Simulation summary

RbRhTe2 [R-3m]
functional: PBEsol
elastic tensor component C13: 27.20 GPa
elastic tensor component C33: 53.21 GPa
elastic tensor component C44: 21.90 GPa
Poisson's ratio (Voigt–Reuss–Hill average): 0.275
longitudinal sound velocity v_l (polycrystalline): 3.457 km/s
speed of sound (shear waves, polycrystal): 1.925 km/s

NiCo2Pt [P4/mmm]
functional: HISS
elastic tensor component C13: 125.8 GPa
elastic tensor component C33: 247.3 GPa
elastic tensor component C44: 101.9 GPa
largest atomic spin magnetic moment: 2.289 μ_B
Poisson's ratio (Voigt–Reuss–Hill average): 0.317
longitudinal sound velocity v_l (polycrystalline): 4.521 km/s

K₂AuH₅ [I4mm]
functional: PBEsol
elastic tensor component C13: 10.39 GPa
elastic tensor component C33: 24.83 GPa
elastic tensor component C44: 8.76 GPa
Poisson's ratio (Voigt–Reuss–Hill average): 0.271
longitudinal sound velocity v_l (polycrystalline): 2.729 km/s
speed of sound (shear waves, polycrystal): 1.530 km/s

NiAg₂ [I4/mmm]
functional: HSE06
elastic tensor component C13: 109.5 GPa
elastic tensor component C33: 120.0 GPa
elastic tensor component C44: 63.70 GPa
Poisson's ratio (Voigt–Reuss–Hill average): 0.381
longitudinal sound velocity v_l (polycrystalline): 3.893 km/s
speed of sound (shear waves, polycrystal): 1.706 km/s

Hf2CCd [R3m]
functional: PBEsol
elastic tensor component C13: 57.77 GPa
elastic tensor component C33: 216.8 GPa
elastic tensor component C44: 19.73 GPa
ħω_p (directional average): 3.792 eV
bare in-plane plasma frequency ω_p,ab: 4.372 eV
intraband plasma frequency ω_p (E ∥ c): 2.214 eV

Y₂LuAlS₆ [R3]
functional: PBEsol
elastic tensor component C13: 55.24 GPa
elastic tensor component C33: 97.93 GPa
elastic tensor component C44: 34.16 GPa
Poisson's ratio (Voigt–Reuss–Hill average): 0.335
longitudinal sound velocity v_l (polycrystalline): 5.203 km/s
speed of sound (shear waves, polycrystal): 2.594 km/s

ordered Al₀.₆Ga₀.₄As [R3m]
functional: r2SCAN
elastic tensor component C13: 35.20 GPa
elastic tensor component C33: 153.0 GPa
elastic tensor component C44: 40.57 GPa
Poisson's ratio (Voigt–Reuss–Hill average): 0.244
empirical Vickers hardness estimate: 6.936 GPa
longitudinal sound velocity v_l (polycrystalline): 5.602 km/s

FrLiHgS₂ [I4̄m2]
functional: PBEsol
elastic tensor component C13: 17.36 GPa
elastic tensor component C33: 41.55 GPa
elastic tensor component C44: 14.97 GPa
Poisson's ratio (Voigt–Reuss–Hill average): 0.253
longitudinal sound velocity v_l (polycrystalline): 2.814 km/s
speed of sound (shear waves, polycrystal): 1.619 km/s

MnNi2Al3 [P4/mmm]
functional: PBEsol
elastic tensor component C13: 142.4 GPa
elastic tensor component C33: 182.5 GPa
elastic tensor component C44: 133.7 GPa
largest atomic spin magnetic moment: 2.093 μ_B
Poisson's ratio (Voigt–Reuss–Hill average): 0.287
longitudinal sound velocity v_l (polycrystalline): 6.792 km/s

LiZn2InSe4 [I-42m]
functional: HISS
elastic tensor component C13: 41.78 GPa
elastic tensor component C33: 74.78 GPa
elastic tensor component C44: 31.55 GPa
Poisson's ratio (Voigt–Reuss–Hill average): 0.302
longitudinal sound velocity v_l (polycrystalline): 4.094 km/s
speed of sound (shear waves, polycrystal): 2.180 km/s

KGeSb [R3m]
functional: PBEsol
elastic tensor component C13: 13.28 GPa
elastic tensor component C33: 46.93 GPa
elastic tensor component C44: 15.52 GPa
Poisson's ratio (Voigt–Reuss–Hill average): 0.232
longitudinal sound velocity v_l (polycrystalline): 3.575 km/s
speed of sound (shear waves, polycrystal): 2.114 km/s

Ta₂RhPd [P4/mmm]
functional: HSE06
elastic tensor component C13: 150.4 GPa
elastic tensor component C33: 412.5 GPa
elastic tensor component C44: 117.9 GPa
Poisson's ratio (Voigt–Reuss–Hill average): 0.336
longitudinal sound velocity v_l (polycrystalline): 4.857 km/s
speed of sound (shear waves, polycrystal): 2.413 km/s

NiAuAgIn [I4̄m2]
functional: PBEsol
elastic tensor component C13: 132.4 GPa
elastic tensor component C33: 173.1 GPa
elastic tensor component C44: 50.75 GPa
Poisson's ratio (Voigt–Reuss–Hill average): 0.398
longitudinal sound velocity v_l (polycrystalline): 3.834 km/s
speed of sound (shear waves, polycrystal): 1.579 km/s

Cs₃Ag₃P₂ [R3̄m]
functional: PBEsol
elastic tensor component C13: 19.07 GPa
elastic tensor component C33: 44.92 GPa
elastic tensor component C44: 9.12 GPa
Poisson's ratio (Voigt–Reuss–Hill average): 0.341
longitudinal sound velocity v_l (polycrystalline): 2.546 km/s
speed of sound (shear waves, polycrystal): 1.251 km/s

ordered Cs₀.₅K₀.₅H [R3m]
functional: optB88-vdW
elastic tensor component C13: 3.95 GPa
elastic tensor component C33: 32.65 GPa
elastic tensor component C44: 7.62 GPa
Poisson's ratio (Voigt–Reuss–Hill average): 0.226
longitudinal sound velocity v_l (polycrystalline): 2.986 km/s
speed of sound (shear waves, polycrystal): 1.778 km/s

KBa₂InBr₆ [R3]
functional: PBEsol
elastic tensor component C13: 12.52 GPa
elastic tensor component C33: 13.95 GPa
elastic tensor component C44: 4.66 GPa
Poisson's ratio (Voigt–Reuss–Hill average): 0.385
longitudinal sound velocity v_l (polycrystalline): 2.328 km/s
speed of sound (shear waves, polycrystal): 1.007 km/s

YInSTe [R3m]
functional: LDA
elastic tensor component C13: 30.84 GPa
elastic tensor component C33: 48.03 GPa
elastic tensor component C44: 20.49 GPa
Poisson's ratio (Voigt–Reuss–Hill average): 0.303
longitudinal sound velocity v_l (polycrystalline): 3.423 km/s
speed of sound (shear waves, polycrystal): 1.821 km/s

Bi2S2Te [C2/m]
functional: rev-vdW-DF2
elastic tensor component C13: 25.04 GPa
elastic tensor component C33: 44.46 GPa
elastic tensor component C44: 28.86 GPa
Poisson's ratio (Voigt–Reuss–Hill average): 0.256

EuPtAgGe₂ [I4̄m2]
functional: r2SCAN
remark: not the ground state
elastic tensor component C13: 78.41 GPa
elastic tensor component C33: 148.9 GPa
elastic tensor component C44: 43.06 GPa
largest atomic spin magnetic moment: 6.816 μ_B
Poisson's ratio (Voigt–Reuss–Hill average): 0.328
longitudinal sound velocity v_l (polycrystalline): 3.771 km/s

ordered InSe₀.₅S₀.₅ [R3m]
functional: PBEsol+D3
elastic tensor component C13: 20.65 GPa
elastic tensor component C33: 51.22 GPa
elastic tensor component C44: 16.49 GPa
Poisson's ratio (Voigt–Reuss–Hill average): 0.277

GdYIr₃Ga [R3m]
functional: r2SCAN
elastic tensor component C13: 122.2 GPa
elastic tensor component C33: 277.0 GPa
elastic tensor component C44: 40.69 GPa
largest atomic spin magnetic moment: 7.107 μ_B
Poisson's ratio (Voigt–Reuss–Hill average): 0.334
longitudinal sound velocity v_l (polycrystalline): 4.338 km/s

Zr₂CuHg [P4/mmm]
functional: PBEsol
elastic tensor component C13: 111.6 GPa
elastic tensor component C33: 171.4 GPa
elastic tensor component C44: 62.18 GPa
Poisson's ratio (Voigt–Reuss–Hill average): 0.367
longitudinal sound velocity v_l (polycrystalline): 4.072 km/s
speed of sound (shear waves, polycrystal): 1.866 km/s

Ti₂AuC [R3m]
functional: PBEsol
elastic tensor component C13: 106.8 GPa
elastic tensor component C33: 312.7 GPa
elastic tensor component C44: 56.87 GPa
ħω_p (directional average): 3.246 eV
bare in-plane plasma frequency ω_p,ab: 3.523 eV
intraband plasma frequency ω_p (E ∥ c): 2.606 eV

BeCd₄Se₅ [I4̄]
functional: PBEsol
elastic tensor component C13: 48.41 GPa
elastic tensor component C33: 74.36 GPa
elastic tensor component C44: 27.74 GPa
Poisson's ratio (Voigt–Reuss–Hill average): 0.341
longitudinal sound velocity v_l (polycrystalline): 3.852 km/s
speed of sound (shear waves, polycrystal): 1.890 km/s